Crystal & Symmetry & System & experiment & Theory & Remark & Result \\
\hline
orthorhombic KPbF2Br & Cmcm, No. 63 & - & - & N12-SX & - & calculated bandgap 5.23 eV \\
Y2Ti2O5S2 & I4/mmm & (101) surface, 3.7 Å film & - & DFT (PBEsol) & - & CBM depth below vacuum 4.13 eV \\
monoclinic V4Mo5 & C2/m, No. 12 & point defect Vac_{Mo}× (site 2 of 3), 36-atom simulation cell, V-rich chemical potentials & - & DFT (PBEsol) & - & defect formation enthalpy ΔH_f 3.71 eV \\
PbSnS2 & - & (10-10) film, about 8 Å thick ({211} on the underlying cubic axes), with Hg for the outermost Pb & - & N12-SX & - & calculated E_g^dir 0.782 eV \\
orthorhombic LiGdO2(100) slab & Pnma, No. 62 & 11.3 Å thick film & - & r2SCAN meta-GGA & doubtful: it includes the strain energy of another functional's geometry & surface formation energy 1.30 J/m² \\
monoclinic Hf2Ge3SiN8 & Cm, No. 8 & point defect Sb_{Ge} (3-fold site), site fraction 1/6 & - & r2SCAN-L & doubtful: it includes the strain energy of another functional's geometry & substitutional energy 1.79 eV \\
monoclinic SrLaO4 & Cm, No. 8 & - & - & r2SCAN meta-GGA & - & V/N 16.1 Å3/atom \\
KVS2O8 & R-3 & neutral V interstitial, 36-atom cell, from the pure elements & - & SOGGA & doubtful: it includes the strain energy of another functional's geometry & defect formation enthalpy ΔH_f 2.45 eV \\
monoclinic Ga4AlP3Sb2 & Cm, No. 8 & - & - & PET-OMat-S (machine-learned potential) & - & lowest Γ-point phonon frequency excluding acoustic modes (imaginary reported as negative) 53.78 cm⁻¹ \\
tetragonal Cr3Al4 & I4/mmm, No. 139 & - & - & HSE06 hybrid DFT & - & calculated bandgap 0.00 eV \\
rhombohedral Y4C2Te(11-20) slab & R-3m, No. 166 & 5.5 Å thick film & - & r2SCAN meta-GGA & - & workfunction 3.12 eV \\
cubic InNiGe & F-43m, No. 216 & point defect Ge_{In}×, 24 atoms per supercell, pure elements as reference & - & r2SCAN meta-GGA & - & defect formation enthalpy ΔH_f 0.02 eV \\
rhombohedral Sn4SbP2(10-11) slab & R-3m, No. 166 & 3.5 Å thick film & - & DFT (PBEsol) & - & surface formation energy 0.63 J/m² \\
trigonal SrCa2N2 & P-3m1, No. 164 & - & - & r2SCAN+rVV10 & - & V/N 18.2 Å3/atom \\
monoclinic NbSn3S8 & C2/m, No. 12 & free-standing 2D crystal, layer count 1 & - & r2SCAN meta-GGA & doubtful: it includes the strain energy of another functional's geometry & E_form -0.63 eV/atom \\
orthorhombic Sr3Rh8B6 & Fmmm, No. 69 & point defect Ga_{B} (5-fold site), site fraction 1/12 & - & vdW-DF3-opt1 & - & density of states within about 0.4 eV of the Fermi energy 0.290 states/eV per atom \\
trigonal InAlAsSb(11-20) slab & P3m1, No. 156 & 6.5 Å thick film & - & HISS+SOC & - & calculated bandgap 1.35 eV \\
La2Au2Ga & P4/mbm & (100) surface, 7.9 Å film & - & TASK & doubtful & density of states within about 0.2 eV of the Fermi energy 0.744 states/eV per atom \\
orthorhombic Sr5Bi3O & Fmmm, No. 69 & - & - & r2SCAN meta-GGA & doubtful: the average over energy may be far from the value at the Fermi level itself, and can even change the other way & density of states within about 0.4 eV of the Fermi energy 0.260 states/eV per atom \\
monoclinic Ti4Ta2C5 & C2/m, No. 12 & - & - & PET-OMAD-S (machine-learned potential) & - & lowest Γ-point phonon frequency excluding acoustic modes (imaginary reported as negative) 167.8 cm⁻¹ \\
CrB-type TaB(100) slab & - & 9.8 Å thick film & TaB (Cmcm): work function 2.9 eV & DFT-LDA & - & workfunction 4.49 eV \\
WAlO4 & Cmmm & La substituting for W, 1 in 4 & - & DFT-LDA & doubtful: the average over energy may be far from the value at the Fermi level itself, and can even change the other way & density of states within about 0.4 eV of the Fermi energy 0.124 states/eV per atom \\
TiFeTe & F-43m & neutral Te-on-Fe antisite, 48-atom cell, from the pure elements & - & r2SCAN meta-GGA & - & defect formation enthalpy ΔH_f 6.75 eV \\
orthorhombic YRh2Ga2 & Cmme, No. 67 & point defect Sn_{Ga} (4-fold site), site fraction 1/12 & - & PET-OMAD-S (machine-learned potential) & - & substitutional energy 0.26 eV \\